Calculated properties

Q: What does Boltzmann equation in PET-MAD, on a structure that the potential relaxed and DFT didn't give for tetragonal Cu2MgO4 (space group I41/a) (temperature: 300)?
A: The average phonon thermal conductivity at 300 K from Boltzmann transport with an ML potential is 5.03 W m⁻¹ K⁻¹, the phonon thermal conductivity in the direction of highest conductivity at 300 K from Boltzmann transport calculations with an ML potential is 5.36 W m⁻¹ K⁻¹, the lattice contribution to the thermal conductivity at 300 K, minimized over direction (Boltzmann equation, ML interatomic potential) is 4.37 W m⁻¹ K⁻¹, the lattice thermal conductivity anisotropy ratio κ_max/κ_min at 300 K (BTE, machine-learned potential) is 1.23, the orientation-averaged phonon thermal conductivity at 300 K excluding phonon-isotope scattering (BTE with MLIP force constants) is 5.08 W m⁻¹ K⁻¹ and the mean ratio of phonon linewidth to phonon frequency at 300 K from the Boltzmann equation with MLIP force constants is 3.00 %.

Q: What does Boltzmann equation in PET-MAD, on a structure that the potential relaxed and DFT didn't give for monoclinic La2Se3O10 (space group C2/c) (temperature: 300)?
A: The average phonon thermal conductivity at 300 K from Boltzmann transport with an ML potential is 0.92 W m⁻¹ K⁻¹, the phonon thermal conductivity in the direction of highest conductivity at 300 K from Boltzmann transport calculations with an ML potential is 1.12 W m⁻¹ K⁻¹, the lattice contribution to the thermal conductivity at 300 K, minimized over direction (Boltzmann equation, ML interatomic potential) is 0.66 W m⁻¹ K⁻¹, the lattice thermal conductivity anisotropy ratio κ_max/κ_min at 300 K (BTE, machine-learned potential) is 1.70, the orientation-averaged phonon thermal conductivity at 300 K excluding phonon-isotope scattering (BTE with MLIP force constants) is 0.93 W m⁻¹ K⁻¹ and the mean ratio of phonon linewidth to phonon frequency at 300 K from the Boltzmann equation with MLIP force constants is 4.68 %.

Task: estimate the Boltzmann equation in PET-MAD, on a structure that the potential relaxed and DFT didn't result for Rb3AgBa4Hf4Nb4O24 (space group P-43m) (temperature: 300).
Answer: average phonon thermal conductivity at 300 K from Boltzmann transport with an ML potential 3.46 W m⁻¹ K⁻¹, phonon thermal conductivity in the direction of highest conductivity at 300 K from Boltzmann transport calculations with an ML potential 3.46 W m⁻¹ K⁻¹, lattice contribution to the thermal conductivity at 300 K, minimized over direction (Boltzmann equation, ML interatomic potential) 3.46 W m⁻¹ K⁻¹, lattice thermal conductivity anisotropy ratio κ_max/κ_min at 300 K (BTE, machine-learned potential) 1.00, orientation-averaged phonon thermal conductivity at 300 K excluding phonon-isotope scattering (BTE with MLIP force constants) 3.48 W m⁻¹ K⁻¹ and mean ratio of phonon linewidth to phonon frequency at 300 K from the Boltzmann equation with MLIP force constants 2.51 %

Task: estimate the Boltzmann equation in PET-OMat, on a structure that the potential relaxed and DFT didn't result for CuPdO2 (space group Pmna) (temperature: 300).
Answer: average phonon thermal conductivity at 300 K from Boltzmann transport with an ML potential 34.85 W m⁻¹ K⁻¹, phonon thermal conductivity in the direction of highest conductivity at 300 K from Boltzmann transport calculations with an ML potential 38.97 W m⁻¹ K⁻¹, lattice contribution to the thermal conductivity at 300 K, minimized over direction (Boltzmann equation, ML interatomic potential) 29.87 W m⁻¹ K⁻¹, lattice thermal conductivity anisotropy ratio κ_max/κ_min at 300 K (BTE, machine-learned potential) 1.30, orientation-averaged phonon thermal conductivity at 300 K excluding phonon-isotope scattering (BTE with MLIP force constants) 36.37 W m⁻¹ K⁻¹ and mean ratio of phonon linewidth to phonon frequency at 300 K from the Boltzmann equation with MLIP force constants 0.89 %